Calculated properties

| Crystal | Case | Theory | Remark | Result |
|---|---|---|---|---|
| ZrN(100) at zero adsorbate coverage | etch step *Zr + *NH2 + HF(g) → *Zr-F + NH3(g) (HF turning NH2 into NH3; once the site has reacted with 2 HF), 1.36 nm² surface cell | rev-vdW-DF2//r²SCAN+rVV10 | not checked against measurements; a better way to the gas may need less | E_a,overall (largest rise from any state to a later one, incl. desorption) 1.62 eV |
| inward diffusion of H at the ferromagnetic Ni(100) surface | 1.8 H atoms/nm², from its most stable site up to 2.15 Å deep to that 2.15 to 4.3 Å deep | RPBE on rescaled rev-vdW-DF2 geometries | the same calculation in rev-vdW-DF2 missed its lab check | ZPE-uncorrected overall barrier 0.33 eV |
| α-cristobalite SiO2(101) with 4.9 single silanols per nm² | reaction O-Ta(NtBu)(NEtMe)2* + H2O → O-Ta(NtBu)(NEtMe)(OH)* + HNEtMe (co-reactant's ligand exchange; following O-H* + Ta(NtBu)(NEtMe)3 → O-Ta(NtBu)(NEtMe)2* + HNEtMe; the grafted Ta is bonded to one O of the surface), 1.63 nm² cell | r²SCAN+rVV10 | this method missed its lab check on barriers; a higher saddle may lie on the way; a lower path may exist; the path ends above the lowest product, and the step's own rise may be far lower; the reference surface relaxed to a lower form | overall ΔE‡ including the desorption step (greatest rise from any state to any that follows it) 1.01 eV |
| inward migration of atomic hydrogen at the (10-10) surface of ruthenium | weakest-bound of 7 H adatoms per supercell (10.1 atoms/nm²), from its preferred subsurface site in the top 2.15 Å to its preferred site 2.15 to 4.3 Å below the surface, others still adsorbed | rev-vdW-DF2 | not checked against measurements; the saddle leads to a state with another adatom moved | ZPE-uncorrected overall barrier 0.65 eV; ZPE(TS) − ZPE(IS) 0.06 eV; pre-exponential factor at 300 °C 8.7e+12 s⁻¹ |
| out-diffusion of nitrogen at the (111) face of molybdenum | most weakly bound atom of a 9.7 atoms/nm² N adlayer (5 per cell), the rest remaining adsorbed, from its most stable site at a depth of 2.15–4.3 Å to its most stable subsurface site within 2.15 Å of the surface | r²SCAN+rVV10 on rescaled rev-vdW-DF2 geometries | not checked against measurements; the layer reconstructs the surface, and other reconstructions may be lower; a whole plane shifted sideways, so it may depend on the slab's size; the saddle leads to a state with another adatom moved | ZPE-uncorrected overall barrier 1.01 eV |
| inward fluorine diffusion at Al₃Ti(110) (Al-terminated) | fluorine at 1.4 atoms per nm², moving from its lowest energy minimum at depths up to 2.15 Å to its lowest at depths of 2.15 to 5 Å | r²SCAN+rVV10 on rescaled rev-vdW-DF2 geometries | not checked against measurements | ZPE-uncorrected overall barrier 0.35 eV |
| F-covered RuAl(110) (4.0 F/nm² on the terrace) | etch step *RuF2 + *F → RuF3(g) (the Ru is an adatom, and takes F from the terrace), 1.00 nm² surface cell | rev-vdW-DF2//r²SCAN+rVV10 | not checked against measurements; a higher saddle may lie on the way; a structure isn't fully relaxed; its electronic state is in doubt; r2SCAN+rVV10's magnetism here may be an artefact; the open-shell product is less sure | E_a,overall (largest rise from any state to a later one, incl. desorption) 5.34 eV |
| α-AlF3(01-12) at its fivefold site | ligand transfer F* + SiBr4 → Br* + SiFBr3, which hands Br to a top Al atom (originally bonded to 5 F), 1.92 nm² cell | r²SCAN+rVV10 | this method missed its lab check on barriers; a more strongly bound state lies off this path; the ligand ends on another atom | E_a,overall (largest rise from any state to a later one, incl. desorption) 0.58 eV |
| hydroxylated α-Al2O3(1-102), with 4.1 terminal OH and 4.1 bridging OH per nm² | etch step *Al + *OH + HCl(g) → *Al-Cl + H2O(g) (HCl turning OH into H2O), 1.22 nm² cell | rev-vdW-DF2//r²SCAN+rVV10 | not checked against measurements; a better way to the gas may need less; no saddle was found | effective activation energy E_a,eff (largest rise from any state to any subsequent state, desorption included) 1.49 eV |
| out-diffusion of nitrogen at the (100) face of rhodium | most weakly bound atom of a 5.2 atoms/nm² N adlayer (3 per cell), the rest remaining adsorbed, from its most stable site at a depth of 2.15–4.3 Å to its most stable subsurface site within 2.15 Å of the surface | r²SCAN+rVV10 on rescaled rev-vdW-DF2 geometries | not checked against measurements | ZPE-uncorrected overall barrier 1.16 eV |
| inward diffusion of H at the Si/Ti-terminated Ti5Si3(0001) surface | 2.1 H atoms/nm², from its most stable site on the surface to that up to 2.15 Å deep | RPBE on rescaled rev-vdW-DF2 geometries | not checked against measurements | ZPE-uncorrected overall barrier 0.84 eV |
| outward diffusion of H at the Si-terminated ZrSi2(021) surface | axes c < a < b, 1.6 H atoms/nm², from its most stable site up to 2.58 Å deep to that on the surface | r²SCAN+rVV10 on rescaled rev-vdW-DF2 geometries | not checked against measurements | ZPE-uncorrected overall barrier 0.02 eV |